Calculated properties

Formula & Symmetry & System & Method & Extinction ratio of the wire grid at 248 nm [dB] & Optical transmission through the wire-grid polarizer (WGP) at 248 nm [%] \\
\hline
CuFeNa$_2$O$_4$ & P2/m, monoclinic & - & Meep, on r²SCAN+U with the gap of HSE06 & 10.2 & 57 \\
B$_2$BeC$_2$ & Pmmn, orthorhombic & gap: HSE06, wavelength: 248, period: 100, width: 30, height: 200 & Meep, on r²SCAN with the gap of HSE06 & 59.8 & 29 \\
GeRh$_7$ & Cmmm, orthorhombic & - & Meep, on r²SCAN & 21.9 & 50 \\
AgLaPt & Cmcm, orthorhombic & gap: HSE06, wavelength: 248, period: 100, width: 30, height: 150 & Meep, on PBEsol & 26.1 & 46 \\
Ti2GaN & P63/mmc & - & Meep, on r²SCAN & 37.2 & 43 \\
In3GaTi2O10 & P21 & gap: G0W0, wavelength: 248, period: 100, width: 30, height: 150 & Meep, on r²SCAN+U with the gap of G0W0@r²SCAN & 14.8 & 56 \\
As$_5$Se$_8$ & F$\bar{4}$3m, cubic & - & Meep, on r²SCAN+rVV10 & 28.5 & 48 \\
YPtSi & Pnma & - & Meep, on r²SCAN & 33.7 & 44 \\
Zn4Se3S & Pmn21 & - & Meep, on r²SCAN+rVV10 with the gap of HSE06 & 21.4 & 33 \\
FeB-type BMn & Pnma, orthorhombic & - & Meep, on r²SCAN & 33.8 & 45 \\
IrO$_9$V$_3$ & C2/c, monoclinic & - & Meep, on r²SCAN with the gap of HSE06 & 20.4 & 50 \\
AgV2O6 & P-1 & - & Meep, on r²SCAN with the gap of HSE06 & 42.0 & 43 \\
Ca$_2$MnO$_4$ & I4/mmm, tetragonal & gap: own, wavelength: 248, period: 100, width: 30, height: 150 & Meep, on r²SCAN with the gap of ABINIT's r²SCAN & 11.7 & 59 \\
YRh3B2 & P6/mmm & - & Meep, on r²SCAN & 28.9 & 44 \\
MgO$_3$V & Cmcm, orthorhombic & - & Meep, on r²SCAN with the gap of HSE06 & 2.7 & 83 \\
Pt$_2$Sn$_2$Zn$_3$ & P6$_3$/mmc, hexagonal & - & Meep, on r²SCAN+rVV10 & 25.1 & 45 \\
1T-Se$_2$Zr & P$\bar{3}$m1, trigonal & - & Meep, on r²SCAN with the gap of HSE06 & 43.8 & 37 \\
AgCuNd & C2/m, monoclinic & - & Meep, on r²SCAN & 17.4 & 41 \\
AuBaSn & Imm2, orthorhombic & - & Meep, on r²SCAN+rVV10 & 18.7 & 42 \\
BiScSe2 & R-3m & - & Meep, on r²SCAN+rVV10 & 23.9 & 44 \\
Li$_2$Mn$_2$O$_7$Si$_2$ & Ama2, orthorhombic & gap: HSE06, wavelength: 248, period: 100, width: 30, height: 150 & Meep, on r²SCAN+U+rVV10 with the gap of HSE06 & 0.6 & 96 \\
B$_2$C$_6$Ca & Fmm2, orthorhombic & - & Meep, on r²SCAN with the gap of HSE06 & 8.1 & 48 \\
Ag2CuFeO4 & P2/m & gap: own, wavelength: 248, period: 100, width: 30, height: 150 & Meep, on r²SCAN+U & 27.4 & 45 \\
AuGe & P6$_3$/mmc, hexagonal & - & Meep, on r²SCAN & 16.3 & 41 \\
spinel CoO$_4$Rh$_2$ & - & - & Meep, on r²SCAN with the gap of HSE06 & 30.6 & 46 \\
Lu2Ru2O7 & Fd-3m & - & Meep, on r²SCAN with the gap of HSE06 & 26.3 & 48 \\
Ag$_2$BaSn$_2$ & I4/mmm, tetragonal & - & Meep, on r²SCAN & 22.2 & 45 \\
LaNiAg & Cmcm & - & Meep, on r²SCAN & 21.0 & 45 \\
Ba5Au4 & Cmce & - & Meep, on r²SCAN & 25.9 & 44 \\
Au$_2$Y$_5$ & C2/c, monoclinic & - & Meep, on r²SCAN & 17.7 & 43 \\
BiSb3O9 & P21/m & - & Meep, on r²SCAN+rVV10 with the gap of HSE06 & 11.8 & 66 \\
PtSSb & P2$_1$3, cubic & - & Meep, on r²SCAN & 32.4 & 45 \\